DFT results

According to HSE06 on r2SCAN geometries, an O atom (bonded to 1 In, 1 Ga and 1 Zn; 2.07 Å from the defect) at an O vacancy holding two H (charge +2; as one H on metal and a hydroxyl; the missing O was bonded to 2 Ga and 2 Zn; nearest metals Ga at 1.8 Å, Ga at 1.9 Å, Zn at 2.6 Å, Zn at 3.4 Å and Zn at 3.6 Å) in amorphous InGaZnO4 with a low mass density of 5.24 g cm⁻³ (remark: such values missed their lab check; a learned potential made the glass; includes a lasting rearrangement of the glass) has a ¹⁷O C_Q of 3.45 MHz.
According to LAK on r2SCAN geometries, an O atom (bonded to 1 In, 1 Ga and 1 Zn; 3.85 Å from the defect) at interstitial H (charge +1; as a hydroxyl; nearest metals Ga at 2.4 Å, Zn at 2.7 Å, Zn at 2.8 Å, Zn at 2.9 Å and Ga at 3.0 Å) in In-Ga-Zn oxide (amorphous, 3:1:1 metal atomic ratio) (remark: such values missed their lab check; a learned potential made the glass) has a ¹⁷O C_Q of 3.46 MHz.
According to r²SCAN, an O atom (bonded to 4 In; 3.27 Å from the defect) at an O vacancy holding two H (charge +2; as one H on metal and a hydroxyl; the missing O was bonded to 3 In; nearest metals In at 1.8 Å, In at 2.2 Å, In at 2.3 Å, In at 3.7 Å and In at 3.7 Å) in amorphous In-Ga oxide (In:Ga = 3:1) (remark: such values missed their lab check; a learned potential made the glass; the sign means little, as η is near 1) has a ¹⁷O C_Q of -0.68 MHz and an asymmetry parameter of the nuclear quadrupole interaction of 0.94.